According to a mean-field microkinetic model on RPBE//rev-vdW-DF2 (worse than guessing on published processes), thermal atomic layer deposition of Ir on Ir(111) using IrCl(CO)3, HI and H2, pulsed in that order (doses: 10 Pa for 2 s then 100 Pa for 10 s then 100 Pa for 10 s, with 5 s purges) (remark: this model missed its lab check; the model has no sink for the precursor's carbon, so any that stays limits growth; no growth of Ir; that may be false, as this functional puts deposition too far uphill) has a net growth per cycle (GPC) of Ir at 100 °C of 0.00 atoms/nm².
At the ωB97M-V without VV10//ωB97X-D3(BJ) level, gaseous SnMe(SiH3) (name: methyl(silyl)tin) (remark: not checked against measurements) shows a mean electronic polarisability at zero frequency of 14.2 Å³.
According to transition-state theory on r2SCAN+rVV10 (no better than guessing on published processes), the initial uptake of MoF6 after the inhibitor acetic acid (100 Pa; a layer with a one-molecule gap in each cell wherever it stays) on adsorbate-free W(110) against non-crystalline Si3N4 with 4.3 NH2 and 4.3 NH per square nanometre (precursor at 10 Pa) (remark: this method missed its lab check on sticking probabilities; first steps on ideal surfaces, not a film's selectivity; one patch of a glass that a learned potential made; the limits are for a further step that takes 1 s or no time; the slab has a lower form; this approach missed its lab check on selectivity; uptake on W(110) is rough) has a lower limit of the common logarithm of the W(110)-to-Si3N4 uptake-rate ratio at 250 °C of 1.8, a lower limit of the common logarithm of the W(110)-to-Si3N4 uptake-rate ratio at 400 °C of 2.0, an upper limit of the common logarithm of the uptake rate on W(110) divided by that on Si3N4, 250 °C of 5.6 and an upper limit of the common logarithm of the uptake rate on W(110) divided by that on Si3N4, 400 °C of 6.3.
According to HSE06, a Si vacancy with added H near the interface of SiO2 on the polar faces of 4H-SiC (3.2 Å into the 4H-SiC from interface 1, the Si face, (0001), of 4H-SiC against SiO2) (remark: one site in one model; this method missed its lab check) has an isotropic C-13 hyperfine coupling of the atom with the most spin at charge state -1 of 52.9 MHz.
According to HSE06 on r2SCAN+rVV10 geometries, monolayer SnTe in the SnS structure (at +4% strain along the zigzag axis with the other axis held, relaxed from a polar start) (remark: not checked against measurements; another form is lower than the polar one) has an in-plane dipole moment per unit area (2D polarization) of 225 pC/m and an effective charge per metal atom averaged over the polar displacement of 5.5 e.
At the r2SCAN on HSE06 geometries level, a zinc-site vacancy (V(Zn)) in IGZO [P2/m] (Ga and Zn ordered in rows, charge -1, spin 1/2, about Cs symmetry, nucleus: Ga with 5 O at 1.85 to 2.18 Å, 4.46 Å from the atom with the most spin, mean of 2 alike) (remark: this charge is never the stable one; the isotropic part lacks core polarization; in a test radical the isotropic part was over 25% off the all-electron value) shows an A_iso(⁶⁹Ga) of -9.16 MHz and a Ga-69 dipolar hyperfine constant A_dip (A∥ = A_iso + 2A_dip) of 0.35 MHz.
At the transition-state theory with Eckart tunneling on ωB97M-V//ωB97X-D3(BJ) level, the gas-phase ligand exchange Rh(CH2CHCH2)3 + SiH3N(CH3)2 → Rh(CH2CHCH2)2(N(CH3)2) + SiH3CH2CHCH2 (remark: not checked against measurements) shows a common logarithm of the limiting high-pressure reaction probability per collision at 100 °C of -25.6, a common logarithm of the limiting high-pressure reaction probability per collision at 200 °C of -22.0, a common logarithm of the limiting high-pressure reaction probability per collision at 300 °C of -19.5 and a common logarithm of the limiting high-pressure reaction probability per collision at 400 °C of -17.8.
At the rev-vdW-DF2 level, a single iodine atom substituted into the rhodium lattice 4.3 Å beneath the (111) face shows a Δz of I from the topmost clean-surface atoms (positive outward) of -4.30 Å, an off-site displacement of I of 0.04 Å, a nearest I–Rh separation of 2.73 Å, a Bader charge on I of 0.35 e and a maximum relaxation distance of any host atom of 0.14 Å.